Formula & Symmetry & Functional & B$_{0}$ [GPa] \\
\hline
orthorhombic potassium platinum sulfide (K$_{2}$PtS$_{2}$) & Cmc2$_{1}$ & PBEsol & 38 \\
hexagonal Ti$_{2}$GeN & P6$_{3}$/mmc & PBEsol & 181 \\
CdHg2TeSSe & P21 & PET-OMAD-S (machine-learned potential) & 49 \\
orthorhombic lanthanum zinc silicide (LaZnSi) & Pmmm & PET-MAD-S 1.6 (machine-learned potential) & 64 \\
cubic zinc zirconium oxide (Zn$_{2}$ZrO$_{4}$) & Fd$\bar{3}$m & PBEsol & 168 \\
orthorhombic intermetallic MoCoRh$_{5}$Pb & Pmmm & PBEsol & 245 \\
monoclinic Sn$_{2}$Si$_{5}$Ge & Pm & HSE06 & 77 \\
trigonal strontium lithium sulfide (SrLi$_{2}$S$_{2}$) & P$\bar{3}$m1 & rev-vdW-DF2 & 45 \\